Calculated properties

polar orthorhombic (Pca21) HfO2 with Ca on 3.12% of the cation sites and compensating vacancies on 1.56% of the O sites, (001) film at -1% biaxial strain, one quasi-random Hf31CaO63 cell, uniform polarization reversal with oxygen crossing the cation planes, through Pbcm
functional: r²SCAN+rVV10
remark: this method missed its lab check; real films switch at far lower fields
forward-switching intrinsic Ec, from the steepest gradient of the energy–polarization path: 20.7 MV/cm
Ec (intrinsic, max. path slope, backward): 20.0 MV/cm

a-Al2O3 (7.2 OH/nm²), reaction O-H* + AlMe2(OiPr) → O-AlMe2* + iPrOH (AlMe2(OiPr) = isopropoxodimethylaluminium) at a full inhibitor layer of acetylacetone (enol) (bound by Hacac + OH* → C5H7O2* + H2O; 3.6 per nm²), 1.11 nm² surface unit cell
functional: ωB97M-V//r²SCAN+rVV10
remark: not checked against measurements; one patch of a glass that a learned potential made; the slab has a lower form
saddle-point energy relative to the isolated reactants: 0.55 eV
activation energy Ea referenced to the adsorbed state: 2.22 eV
increase in TS energy caused by the inhibitor, relative to the uninhibited surface, each at its best site: 2.88 eV
reaction energy before product desorption, relative to the separated reactants: -0.59 eV
net reaction energy with reactants and products at infinite separation: -0.93 eV

CuCl2 (001) surface, ligand transfer Cl* + H(Me2amd) → Me2amd* + HCl (Me2amd = N,N'-dimethylacetamidinate), which hands Me2amd to a top Cu atom (originally bonded to 4 Cl), surface unit cell of 1.67 nm²
functional: r²SCAN+rVV10
remark: not checked against measurements; a lower magnetic state may exist; its electronic state is in doubt
E_ads before reaction (negative = bound): -0.67 eV

orthorhombic B1 Co1 Mo1 (space group Pnma), r2SCAN-relaxed structure, b < a < c
functional: LAK + Boltzmann transport with a constant relaxation time
remark: the same calculation in r2SCAN missed its lab check on Hall coefficients for a constant mean free path
ordinary RH at 295 K (H ∥ a, low-field limit, negative if electron-like): 9.33 ×10⁻¹⁰ m³/C
ordinary low-field Hall coefficient RH for B ∥ b at 295 K (negative for electrons): 11.8 ×10⁻¹⁰ m³/C
RH (ordinary, B → 0, B ∥ c, T = 295 K, negative if electron-like): -6.71 ×10⁻¹⁰ m³/C
ordinary RH at 295 K (low-field limit, directional average, negative if electron-like): 4.79 ×10⁻¹⁰ m³/C